Computed values

Task: estimate the MACE-MPA-0 (machine-learned potential) result for Sn3Bi6SbAs2 (C2/m) (remark: doubtful: the cell and its end members may not have kept one structure).
Answer: energy of mixing ΔE_mix (reference states: SnBi2Sb and SnBi2As, both in space group R-3m) 4.341 meV atom⁻¹